{"formula": "MgCuLaS3", "sg": "P21/m", "xc": "r²SCAN", "remark": "without LO-TO splitting", "highest-frequency Γ mode without LO–TO splitting [cm-1]": 312}
{"formula": "Ru2YbBa3O9", "sg": "P63/mmc", "xc": "PBEsol+U", "total (electronic + ionic) dielectric constant": 29.9}
{"formula": "tetragonal FeS", "xc": "r²SCAN+rVV10", "directionally averaged linear thermal expansion coefficient α_L at 100 K [10⁻⁶/K]": 8.0, "directionally averaged linear thermal expansion coefficient α_L at 200 K [10⁻⁶/K]": 11.7, "directionally averaged linear thermal expansion coefficient α_L at 300 K [10⁻⁶/K]": 12.9, "directionally averaged linear thermal expansion coefficient α_L at 400 K [10⁻⁶/K]": 13.5, "directionally averaged linear thermal expansion coefficient α_L at 500 K [10⁻⁶/K]": 13.7, "directionally averaged linear thermal expansion coefficient α_L at 700 K [10⁻⁶/K]": 14.0, "measured": "FeS (phase not stated): linear thermal expansion coefficient 22.1 10⁻⁶/K (293 to 1273 K)"}
{"formula": "SnRhPt2", "sg": "P4/mmm", "xc": "PBEsol with spin–orbit coupling", "λ_ep": 0.38, "percentage of the electron-phonon coupling constant λ from the three lowest branches [%]": 39, "superconducting transition temperature [K]": 0.15, "anisotropic superconducting transition temperature [K]": 0.22, "McMillan T_c [K]": 0.17, "Tc (Allen-Dynes) [K]": 0.17}
{"formula": "BaLi2SiS4", "sg": "I-42m", "case": "at 600 K", "xc": "r²SCAN", "κ_ph ∥ a [W/m·K]": 1.6, "phonon thermal conductivity along b [W/m·K]": 1.6, "lattice thermal conductivity along the c axis [W/m·K]": 1.5}
{"formula": "γ-Sr2GeSe4", "case": "at 300 K", "xc": "r²SCAN+rVV10", "κ_ph ∥ a [W/m·K]": 0.62, "phonon thermal conductivity along b [W/m·K]": 0.58, "lattice thermal conductivity along the c axis [W/m·K]": 0.61}
{"formula": "Al2ZnB28", "sg": "P1", "xc": "r²SCAN with spin–orbit coupling", "remark": "The undoped crystal's own electrons and holes change the coefficient by 10 μV/K or more up to 10¹⁹ per cm³ at 900 K, and the second set's often at heavier doping and lower temperature too. Those values hang on the gap, and on giving electrons and holes the same relaxation time. r2SCAN usually makes a gap too narrow. HSE06 gives these bands a gap of 1.27 eV", "intrinsic carrier concentration at 600 K [cm⁻³]": 6.6e+16, "intrinsic carrier concentration at 900 K [cm⁻³]": 1.9e+18}
{"formula": "MoGd2O6", "sg": "I41/acd", "case": "at 300 K", "xc": "r²SCAN", "phonon frequency at 50% of cumulative κ_lat (grain size 100 nm) [cm-1]": 124, "phonon frequency at 90% of cumulative κ_lat (grain size 100 nm) [cm-1]": 476}
{"formula": "Na2H2P2O6·6H2O", "sg": "C2/c", "xc": "r²SCAN+rVV10", "root-mean-square displacement of Na along one axis at 298 K [angstrom]": 0.132, "root-mean-square displacement of H along one axis at 298 K [angstrom]": 0.181, "root-mean-square displacement of P along one axis at 298 K [angstrom]": 0.101, "root-mean-square displacement of O along one axis at 298 K [angstrom]": 0.137}
{"formula": "Ga5P3Se3", "sg": "Pmm2", "xc": "HSE06 with spin–orbit coupling", "undoped Seebeck coefficient α at 900 K (scattering rate ∝ DOS) [μV/K]": -805}
{"formula": "Li2Sn(OH)6·2H2O", "sg": "P21/c", "case": "holes", "xc": "r²SCAN with spin–orbit coupling", "remark": "The holes are so heavy that they may hop rather than move in bands, which the calculation assumes", "thermopower at 900 K for a doping level of 1e+18 cm⁻³ [μV/K]": 896, "thermopower at 900 K for a doping level of 1e+19 cm⁻³ [μV/K]": 698, "thermopower at 900 K for a doping level of 1e+20 cm⁻³ [μV/K]": 499, "thermopower at 900 K for a doping level of 1e+21 cm⁻³ [μV/K]": 302}
{"formula": "NiAs-type RhTe", "xc": "r²SCAN", "root-mean-square displacement of Rh along one axis at 298 K [angstrom]": 0.098, "root-mean-square displacement of Te along one axis at 298 K [angstrom]": 0.082}
{"formula": "Fe4ZrSi2", "sg": "Pnnm", "xc": "r²SCAN", "percentage lattice strain Δa/a at 1% volume dilatation": 0.30, "axial strain ε_b (%) at a volume strain of 1%": 0.39, "axial strain ε_c (%) at a volume strain of 1%": 0.31}
{"formula": "Pd2La2O7", "sg": "Fd-3m", "xc": "r²SCAN", "remark": "without LO-TO splitting", "highest-frequency Γ mode without LO–TO splitting [cm-1]": 575}
{"formula": "bertrandite Be4Si2O9H2", "case": "holes", "xc": "r²SCAN with spin–orbit coupling", "thermopower at 900 K for a doping level of 1e+18 cm⁻³ [μV/K]": 838, "thermopower at 900 K for a doping level of 1e+19 cm⁻³ [μV/K]": 639, "thermopower at 900 K for a doping level of 1e+20 cm⁻³ [μV/K]": 441, "thermopower at 900 K for a doping level of 1e+21 cm⁻³ [μV/K]": 244}
{"formula": "AlInS3", "sg": "Cmc21", "case": "at 600 K", "xc": "r²SCAN+rVV10", "cubic anharmonic force as a percentage of the harmonic force at classical thermal displacements": 25, "four-phonon scattering as a percentage of all scattering of heat-carrying phonons": 11, "off-diagonal contribution to lattice thermal conductivity in percent": 6}
{"formula": "Nb2SrBa3O9", "sg": "P63/m", "xc": "r²SCAN", "high-frequency dielectric constant": 3.83, "ionic permittivity": 15.8, "n": 1.96, "birefringence": 0.094, "reflectance R (hν < E_g)": 0.105, "electronic polarizability α_e [Å³ per formula unit]": 28.7}
{"formula": "CrTeS", "sg": "P3m1", "case": "at 600 K", "xc": "r²SCAN+rVV10", "median heat-carrier speed in the most thermally conductive direction [km s⁻¹]": 1.6, "median relaxation time of heat-carrying phonons along the highest-κ direction [ps]": 5.6}
{"formula": "LaAlTe2", "sg": "Pm", "xc": "r²SCAN+rVV10", "remark": "without LO-TO splitting", "highest-frequency Γ mode without LO–TO splitting [cm-1]": 284}
{"formula": "InHgPSe", "sg": "R3m", "case": "n-type carriers", "xc": "r²SCAN with spin–orbit coupling", "remark": "The undoped crystal's own electrons and holes change the coefficient by 10 μV/K or more up to 10¹⁸ per cm³ at 600 K and up to 10¹⁸ at 900 K, and the second set's often at heavier doping and lower temperature too. Those values hang on the gap, and on giving electrons and holes the same relaxation time. r2SCAN usually makes a gap too narrow. HSE06 gives these bands a gap of 0.55 eV", "thermopower at 900 K for a doping level of 1e+18 cm⁻³ [μV/K]": -116, "thermopower at 900 K for a doping level of 1e+19 cm⁻³ [μV/K]": -113}
{"formula": "Tb2NiMnO6", "sg": "P21/c", "case": "at 600 K", "xc": "r²SCAN+U", "cubic anharmonic force as a percentage of the harmonic force at classical thermal displacements": 20, "four-phonon scattering as a percentage of all scattering of heat-carrying phonons": 10, "off-diagonal contribution to lattice thermal conductivity in percent": 15}
{"formula": "ZnGeAsP", "sg": "R3m", "case": "at 300 K", "xc": "r²SCAN", "cubic anharmonic force as a percentage of the harmonic force at classical thermal displacements": 16, "four-phonon scattering as a percentage of all scattering of heat-carrying phonons": 11, "off-diagonal contribution to lattice thermal conductivity in percent": 0.00}
{"formula": "MgTe", "sg": "Fm-3m", "case": "at 300 K", "xc": "r²SCAN+rVV10", "cubic anharmonic force as a percentage of the harmonic force at classical thermal displacements": 24, "four-phonon scattering as a percentage of all scattering of heat-carrying phonons": 22, "off-diagonal contribution to lattice thermal conductivity in percent": 2}
{"formula": "SnZnCaF6", "sg": "P312", "xc": "r²SCAN", "powder d_eff [pm/V]": 0.21, "maximum second-order NLO coefficient d for co-polarized fundamental and SH waves [pm/V]": 0.31, "Miller's delta [pm/V]": 0.045}